{"compound": "amorphous Ga2O3", "system": "Ga atom (neighbours O at 1.84, 1.86, 1.86 and 1.86 Å; nearest metal Ga at 3.08 Å; 4.13 Å from the defect) at an O vacancy holding one H (charge 0; as H on metal; the missing O was bonded to 3 Ga; nearest metals Ga at 1.7 Å, Ga at 1.9 Å, Ga at 2.1 Å, Ga at 2.8 Å and Ga at 3.1 Å)", "method": "DFT (r2SCAN)", "remark": "not checked against measurements; a learned potential made the glass; this method's Ga and In couplings were 30 to 70% too small in two measured radicals; the isotropic part lacks core polarization; this form is never the stable one in HSE06", "isotropic average Tr(A)/3 of the ⁶⁹Ga hyperfine tensor [MHz]": 247, "principal value of A(⁶⁹Ga) with the smallest magnitude [MHz]": 241, "principal value of A(⁶⁹Ga) with the second-largest magnitude [MHz]": 241, "largest-magnitude ⁶⁹Ga A-tensor principal component [MHz]": 259}
{"compound": "amorphous InGaZnO4", "system": "O atom (bonded to 1 In and 2 Ga; 2.50 Å from the defect) at an O vacancy holding two H (charge +2; as one H on metal and a hydroxyl; the missing O was bonded to 3 In and 1 Ga; nearest metals In at 2.1 Å, In at 2.2 Å, Ga at 2.3 Å, In at 2.4 Å and Ga at 3.4 Å)", "method": "LAK on r2SCAN geometries", "remark": "such values missed their lab check; a learned potential made the glass", "¹⁷O quadrupolar coupling constant C_Q [MHz]": 6.03}
{"compound": "amorphous In-Ga-Zn oxide (In:Ga:Zn = 3:1:2)", "system": "O atom (bonded to 2 In and 1 Ga at 1.90 to 2.09 Å), defect-free, quenched sample 6", "method": "r2SCAN with semicore states", "remark": "such values missed their lab check; a learned potential made the glass", "¹⁷O quadrupolar coupling constant C_Q [MHz]": 4.07}
{"compound": "the gas-phase dissociative ionization e⁻ + BMe(OH) → BMe + OH⁺ + 2 e⁻", "method": "B2GP-PLYP-D3(BJ)//ωB97X-D3(BJ)", "remark": "not checked against measurements", "0 K thermochemical threshold energy [eV]": 18.17}
{"compound": "wurtzite ZnO doped with 66.7% Mg on the cation sites", "system": "(0001) film at +2% biaxial strain, one quasi-random Mg32Zn16O48 cell", "method": "r2SCAN+rVV10", "average Bader charge of Mg [e]": 1.74, "average Bader charge of Zn [e]": 1.27, "average Bader charge of O [e]": -1.58}
{"compound": "a-Al2O3 with an OH site density of 7.2 sites/nm²", "system": "reaction O-[C4H12NSi]* + MoO2Cl2 → O-MoOCl2(O[C4H12NSi])* at a full inhibitor layer of bis(dimethylamino)dimethylsilane (bound by SiMe2(NMe2)2 + H* → SiC4H12N* + C2H7N; 1.8 per nm²), 1.11 nm² cell", "method": "r2SCAN+rVV10", "remark": "one patch of a glass that a learned potential made; the slab has a lower form", "transition-state Si-O distance of the reacting pairs, shorter of the two [Å]": 1.90, "larger reactive Si-O separation at the transition state [Å]": 2.07, "d(Mo–O) of the reacting pair at the TS [Å]": 1.94}
{"compound": "bare Mo(110)", "system": "C atom (bonded to 3 F and C) of intact adsorbed CF3COOH, coverage 0.89 per nm²", "method": "RPBE ΔSCF on r2SCAN+rVV10 geometries", "remark": "not checked against measurements", "C 1s CLS (reference: C bonded to 3 F and C in CF3COOH gas, adsorbate-free surface WF added) [eV]": -2.90}
{"compound": "a-HfO2 with an OH site density of 6.7 sites/nm²", "system": "reaction OH* + CF3COOH → O2CCF3* + H2O, 1.19 nm² cell", "method": "rev-vdW-DF2//r2SCAN+rVV10", "remark": "not checked against measurements; one patch of a glass that a learned potential made", "ΔE_rxn (separated reactants → adsorbed products) [eV]": -1.39, "reaction energy from the separated reactants to the separated products [eV]": -0.78, "desorption energy E_des of the gas-phase product [eV]": 0.61}
{"compound": "Rh", "space_group": "Fm-3m, cubic", "system": "In substituting for Rh at the (111) coherent twin boundary", "method": "DFT (r2SCAN)", "remark": "this method missed its lab check", "Δγ per 1% of sites (dilute random solution estimate) [mJ/m²]": -3.6}
{"compound": "SnF4 (001) surface", "system": "reaction SnCl2* + F* + SiCl4(g) → SnCl3* + SiFCl3(g) at a top Sn atom (originally bonded to 6 F), 1.65 nm² cell", "method": "ωB97M-V//r2SCAN+rVV10", "remark": "not checked against measurements; a state may be metastable", "ligand-uptake reaction energy [eV]": -0.04}
{"compound": "Al2Ca intermetallic", "space_group": "Fd-3m, cubic", "system": "Ca interstitial (Ca_i), in an open site, not as a dumbbell, lowest such form found", "method": "RPBE + dilute-defect thermodynamics", "remark": "not checked against measurements", "Arrhenius formation energy at 300 °C at exact stoichiometry [eV]": 4.88, "effective formation energy at 300 °C with 0.2 at.% excess Al [eV]": 5.67, "effective formation energy at 300 °C with 0.2 at.% excess Ca [eV]": 3.75}
{"compound": "molybdenum adatom on silver (110)", "method": "transition-state theory on RPBE with r2SCAN+rVV10's prefactor", "remark": "the same calculation in r2SCAN+rVV10 missed its lab check on barriers; the adatom is metastable, as it's lower once it enters or rearranges the surface; the prefactor is assumed, and may be tenfold off", "exchange rate per path with a surface atom at 25 °C [s⁻¹]": 1.6e+10, "exchange rate per path with a surface atom at 100 °C [s⁻¹]": 4.7e+10, "exchange rate per path with a surface atom at 250 °C [s⁻¹]": 1.6e+11}
{"compound": "Si-I", "system": "Al–vacancy pair (Vac_Si–Al_Si), charge -1, spin 1, about D3d symmetry, nucleus: Si with 3 Si at 2.35 to 2.41 Å and 1 Al at 2.76 Å, with the most spin, mean of 6 alike", "method": "hybrid DFT (HSE06)", "remark": "the ground state is unsure; the isotropic part lacks core polarization", "²⁹Si A-tensor principal component of least magnitude [MHz]": -77.0, "middle principal silicon-29 HFC value by magnitude [MHz]": -77.4, "largest-magnitude principal value of the ²⁹Si hyperfine tensor [MHz]": -109}
{"compound": "gaseous MgCp2", "system": "name: bis(cyclopentadienyl)magnesium", "method": "ωB97X-D3(BJ)", "zero-point energy [eV]": 4.599}
{"compound": "the gas-phase reaction AsCl2(OtBu) → AsCl2 + OtBu", "method": "r2SCAN-D4//PBE0-D3(BJ)", "remark": "not checked against measurements", "DH_298 (bond dissociation enthalpy) [kJ/mol]": 284.7}
{"compound": "Cu at the Σ3 (111)[1-10] symmetric tilt grain boundary (coherent twin) in fcc Ir", "system": "1.3 solute atoms per nm²", "method": "DFT-PBEsol", "remark": "the same calculation in r2SCAN missed its lab check", "solute segregation energy from its most stable site in bulk Ir to the most favourable segregation site (negative for exothermic segregation) [eV]": -0.22}